Simulation summary

aluminum nitride, N-on-Al antisite (N_Al), net spin 0 μB at charge +2 and 1 μB at charge +1; DD-r2SCAN (remark: a lower electronic state was found; such values missed their lab check); vertical emission energy if radiative (electron capture at charge +2) 2.26 eV; vertical photoionization energy (electron release from charge +1) 6.18 eV; vertical emission energy if radiative (hole capture at charge +1) 0.47 eV; vertical photoionization energy (hole release from charge +2) 4.39 eV
monoclinic IGZO in P2/m, no. 10, Zn vacancy (V_Zn), with its cations ordered, net spin 1 μB at charge +1 and 0 μB at charge 0; r2SCAN (remark: one charge is never the lowest (negative U); such energies were too low in their lab check); vertical emission energy if radiative (electron capture at charge +1) 0.19 eV; vertical photoionization energy (hole release from charge +1) 1.60 eV
gallium nitride, Ca-vacancy pair (Ca_Ga–V_N), net spin 0 μB at charge +2 and 1 μB at charge +1; HISS (remark: such values missed their lab check); vertical emission energy if radiative (electron capture at charge +2) 1.80 eV; vertical photoionization energy (electron release from charge +1) 3.68 eV; vertical emission energy if radiative (hole capture at charge +1) 0.38 eV; vertical photoionization energy (hole release from charge +2) 2.26 eV
β-silicon nitride, Ag in an interstitial position (Agᵢ), net spin 1 μB at charge -2 and 0 μB at charge -3; DD-r2SCAN (remark: one charge is never the lowest (negative U); such values missed their lab check); vertical emission energy if radiative (electron capture at charge -2) 0.17 eV; vertical photoionization energy (electron release from charge -3) 1.84 eV; vertical emission energy if radiative (hole capture at charge -3) 5.11 eV; vertical photoionization energy (hole release from charge -2) 6.78 eV
beta-gallium oxide, C at the O position (C_O), on the O site with 4 Ga neighbours at a mean 2.01 Å, net spin 1 μB at charge -1 and 0 μB at charge -2, in a metastable form at charge -1; HISS (remark: such values missed their lab check); vertical emission energy if radiative (electron capture at charge -1) 0.10 eV; vertical photoionization energy (electron release from charge -2) 2.57 eV
α-quartz silica in P3₂21, no. 154, vanadium at the Si position, net spin 0 μB at charge +1 and 1 μB at charge 0; DD-r2SCAN (remark: such values missed their lab check); vertical emission energy if radiative (electron capture at charge +1) 5.37 eV; vertical photoionization energy (electron release from charge 0) 8.13 eV; vertical emission energy if radiative (hole capture at charge 0) 2.45 eV; vertical photoionization energy (hole release from charge +1) 5.21 eV
baddeleyite-type hafnium oxide, Hf self-interstitial (Hfᵢ), net spin 1 μB at charge +1 and 0 μB at charge 0, in a metastable form at charge 0; DD-r2SCAN (remark: such values missed their lab check); vertical emission energy if radiative (electron capture at charge +1) 0.43 eV; vertical photoionization energy (electron release from charge 0) 1.90 eV
m-zirconia, Mo at the Zr position (Mo_Zr), net spin 0 μB at charge +2 and 1 μB at charge +1; HISS (remark: such values missed their lab check); vertical emission energy if radiative (electron capture at charge +2) 2.75 eV; vertical photoionization energy (electron release from charge +1) 4.83 eV
silicon, Pt-H pair (Pt_Si–Hᵢ), net spin 0 μB at charge +1 and 1 μB at charge 0; DD-r2SCAN (remark: such values missed their lab check); vertical emission energy if radiative (electron capture at charge +1) 0.68 eV; vertical photoionization energy (electron release from charge 0) 0.97 eV; vertical emission energy if radiative (hole capture at charge 0) 0.18 eV; vertical photoionization energy (hole release from charge +1) 0.47 eV
rutile titanium dioxide in P4₂/mnm, no. 136, Ag at the Ti position (Ag_Ti), net spin 0 μB at charge -1 and 1 μB at charge -2, in a metastable form at charge -2; DD-r2SCAN (remark: the spin is unsure; a lower electronic state was found; depends on the cell's size; such values missed their lab check); vertical emission energy if radiative (electron capture at charge -1) 1.21 eV; vertical photoionization energy (electron release from charge -2) 3.24 eV
4H-SiC in P63mc, Os on Si's site, on the quasi-cubic site of Si, net spin 1 μB at charge +1 and 0 μB at charge 0, in a metastable form at charge 0; HISS (remark: such values missed their lab check); vertical emission energy if radiative (electron capture at charge +1) 2.08 eV; vertical photoionization energy (electron release from charge 0) 2.62 eV; vertical emission energy if radiative (hole capture at charge 0) 1.06 eV; vertical photoionization energy (hole release from charge +1) 1.60 eV
bixbyite In2O3 in Ia-3, vacancy of In, on the In site with 6 O neighbours at a mean 2.19 Å, net spin 0 μB at charge -1 and 1 μB at charge -2, in a metastable form at charge -1; HSE06 (remark: one charge is never the lowest (negative U); a lower electronic state was found; such energies were too low in their lab check); vertical emission energy if radiative (electron capture at charge -1) 1.93 eV
diamond-cubic Ge in Fd-3m, Nb on Ge's site, net spin 1 μB at charge 0 and 2 μB at charge -1; r2SCAN (remark: one charge would lose its carrier to a band; such energies were too low in their lab check); vertical emission energy if radiative (electron capture at charge 0) 0.43 eV
sapphire (alumina), Al vacancy (V_Al), net spin 3 μB at charge 0 and 2 μB at charge -1; DD-r2SCAN (remark: the spin is unsure; such values missed their lab check); vertical emission energy if radiative (electron capture at charge 0) 6.04 eV; vertical photoionization energy (electron release from charge -1) 9.13 eV; vertical emission energy if radiative (hole capture at charge -1) 1.02 eV; vertical photoionization energy (hole release from charge 0) 4.11 eV
monoclinic HZO in Pc, no. 7, Co at the Hf position (Co_Hf), net spin 2 μB at charge +1 and 3 μB at charge 0, in a metastable form at charge 0; HISS (remark: the same atoms are lower as another defect; a lower electronic state was found; the host also self-traps holes; such values missed their lab check); vertical emission energy if radiative (hole capture at charge 0) 0.11 eV; vertical photoionization energy (hole release from charge +1) 2.66 eV